Computed values

Calculations on a gain peak (mostly the O-H stretch of weakly hydrogen-bonded OH bonded to Si; the highest in wavenumber of 4 such) in the infrared difference spectrum (after less before, reacting groups only, field normal to the surface, 20 cm-1 line width) of the step O-H* + MoOCl4 → O-MoOCl3* + HCl on α-cristobalite SiO2(101) with 4.9 single silanols per nm² (1.6 nm² cell) with r²SCAN+rVV10 (remark: such values missed their lab check in r2SCAN+rVV10; the product may have lower forms) yield a harmonic normal-mode frequency of 3789 1/cm.
With ωB97M-V//ωB97X-D3(BJ), we obtain for the gas-phase dissociation TeMe(SMe)⁻ → Te(SMe)⁻ + CH3 (remark: not checked against measurements) a ΔE of dissociation at 0 K of 0.80 eV.
With PBE0-D3(BJ)//ωB97X-D3(BJ), we obtain for the gas-phase dissociative electron attachment e⁻ + B(O)Me → BO + CH3⁻ (remark: not checked against measurements) a thermodynamic energy threshold E<sub>thr</sub> at 0 K of 4.94 eV.
With r²SCAN molecular dynamics, we obtain for the recoil ejection of Mo from the surface of clean Mo(211) (one recoil event of 7.444 eV, momentum normal to the surface and toward the vacuum, outermost Mo held to the surface by 8 Mo–Mo bonds, 0.97 nm² cell at 0 K) a sphere-integrated magnetic moment on the Mo after 160.73 fs of 4.51 μB and a sphere-integrated magnetic moment on the Mo after 208.73 fs of 4.55 μB.
Calculations on the Fe<sub>Ga</sub> defect in monoclinic Ga<sub>2</sub>O<sub>3</sub> (octahedral Ga site, neutral charge state with 5 unpaired electrons) with DFT-PBEsol yield a distance from Fe to each of its 5th through 6th closest O neighbors of 2.14 angstrom and a radial spring constant between iron and the 5th to 6th closest oxygen atoms of 0.8 eV/Å².
With RPA@PBEsol//r²SCAN+rVV10, we obtain for (CH3)2AlCl adsorbed on Si(100)-(2×1) with each dimer atom bonded to a single H (molecularly adsorbed at 0.85 per nm²) (remark: not checked against measurements; counts from the monomer, though the vapour can be largely dimers) an E<sub>ad</sub> (negative values indicate attraction to the surface) of -0.46 eV.
Calculations on an O atom (neighbours Ga at 1.83 Å (which has 4 O), Ga at 1.87 Å (4 O), In at 2.16 Å (5 O); 2.41 Å from the defect) at an O vacancy (charge +2; the missing O was bonded to 3 In and 1 Ga; nearest metals In at 2.2 Å, In at 2.3 Å, Ga at 2.3 Å, In at 2.7 Å and In at 3.4 Å) in a-InGaZnO<sub>4</sub> cooled at a rate of 270 × 10¹² K/s (convolved with a 1 eV broadening function, energies calibrated on the observed peak of ZnO) with r²SCAN with half a core hole (remark: such values missed their lab check; a learned potential made the glass; the structure isn't a minimum in HSE06) yield an E<sub>onset</sub> (O K-edge, σ = 0.25 Mb) of 532.64 eV, an intensity-weighted mean energy of the O K-edge absorption (528–548 eV) of 538.69 eV, a X-ray absorption peak energy E<sub>p</sub> (O K edge, 1st of 2 peaks) of 536.7 eV and a hν at the 2nd of 2 O K-edge absorption maxima of 542.9 eV.
With r²SCAN on r²SCAN+rVV10 geometries, we obtain for the reaction Si-O + HF → Si-F + H-O of one molecule with one Si-O bond in Hf<sub>2</sub>Si<sub>2</sub>O<sub>5</sub>N<sub>2</sub> glass (at one 1.6 Å bond picked for a low transition state, with the attacked Si bonded to 3 O and 1 N, and the leaving O to 1 Si and 1 Hf at an angle of 137° to the bond) (remark: the same calculation in r2SCAN+rVV10 missed its lab check on reaction energies; a learned potential made the glass; other bonds change too; the search is unsure in glasses with a metal; the attacked bond doesn't fully break) an energy of reaction from the separated gas molecule and glass, negative when energetically favored of -0.68 eV.
With ωB97M-V//r²SCAN+rVV10, we obtain for the ligand transfer F* + AlCl3 → Cl* + AlFCl2, which hands Cl to a top Zn atom (originally bonded to 4 F and 1 O) on fluorinated wurtzite ZnO(10-10), with 11.9 F per nm² (1.34 nm² cell) (remark: not checked against measurements; other bonds change too; the surface is metastable, as it has a lower form) a ΔE<sub>r</sub> from isolated reactants to desorbed products of -0.76 eV, a reaction energy before product desorption, relative to the separated reactants of -3.50 eV and a desorption energy of the product molecule of 2.75 eV.
With ωB97M-V//ωB97X-D3(BJ), we obtain for gaseous Al(CH2SiMe3)Cl (name: chloro(trimethylsilylmethyl)aluminium) (remark: not checked against measurements) an adiabatic ionisation energy to the rearranged cation of 6.14 eV.
Calculations on pyrrole adsorbed on bare C54-TiSi2(001) (molecularly adsorbed at 0.64 per nm²) with rev-vdW-DF2 (remark: the thin slab distorts; the surface is metastable, as it has a lower form) yield a d<sub>min</sub>(N_ads-Ti_surf) of 2.25 angstrom.
With RPBE on rescaled r²SCAN geometries, we obtain for the B<sub>i</sub> defect in NTa (No. 187) (alternative low-energy site, B coordinated by 3 N, 1.70 Å from the nearest ideal N position) (remark: not checked against measurements) a relative energy (above r2SCAN's most stable site, which has B next to 1 N, host N displaced off the lattice sites; without zero-point energy) of 0.21 eV.